DFT results

When the H-transfer step from adsorbed CHCCHCHCHCHO to the Ru(0001) surface, CHCCHCHCHCHO* → CHCCHCCHCHO* + H* is calculated with harmonic transition-state theory on RPBE//rev-vdW-DF2, the log10 of the rate constant of the forward reaction in s⁻¹ at 200 °C is 10.0, the log10 of the rate constant of the forward reaction in s⁻¹ at 300 °C is 10.6, the log10 of the rate constant of the forward reaction in s⁻¹ at 400 °C is 11.0 and the log10(k_rev/s⁻¹) at 300 °C, per site at unit coverages is 7.2.

When the F-transfer step from adsorbed Mo(C2H5)F2 to the Mo(110) surface, Mo(C2H5)F2* → Mo(C2H5)F* + F* is calculated with harmonic transition-state theory on optB88-vdW//rev-vdW-DF2 (remark: the same calculation in rev-vdW-DF2 missed its lab check on barriers; the saddle has no imaginary mode on a rigid slab), the log10 of the rate constant of the forward reaction in s⁻¹ at 200 °C is 8.5, the log10 of the rate constant of the forward reaction in s⁻¹ at 300 °C is 9.3, the log10 of the rate constant of the forward reaction in s⁻¹ at 400 °C is 9.9 and the log10(k_rev/s⁻¹) at 300 °C, per site at unit coverages is 5.4.